DFT results

TaAlN₂ (space group P3m1, no. 156) by r2SCAN meta-GGA -> modulus of elasticity in shear 132 GPa, Young's modulus of elasticity 339 GPa
KPtVO4 (space group C2/m) by r2SCAN+rVV10 -> modulus of elasticity in shear 15 GPa, Young's modulus of elasticity 39 GPa
Al₅Cu₂Ni₃ (space group R3̄m, no. 166) by r2SCAN meta-GGA -> modulus of elasticity in shear 72 GPa, Young's modulus of elasticity 187 GPa
CuCsTeS₇ (space group P2₁, no. 4) by DFT (PBEsol) -> modulus of elasticity in shear 4 GPa, Young's modulus of elasticity 9 GPa
rock salt calcium telluride by r2SCAN+rVV10 -> modulus of elasticity in shear 27 GPa, Young's modulus of elasticity 67 GPa
CsLaAu2Sb2 (space group P63/mmc) by r2SCAN meta-GGA -> modulus of elasticity in shear 21 GPa, Young's modulus of elasticity 54 GPa
W₂MgRb₄O₆F₆ (space group R3̄m, no. 166) by r2SCAN meta-GGA -> modulus of elasticity in shear 28 GPa, Young's modulus of elasticity 70 GPa
BiAs3O6 (space group P-1) by r2SCAN+rVV10 -> modulus of elasticity in shear 19 GPa, Young's modulus of elasticity 47 GPa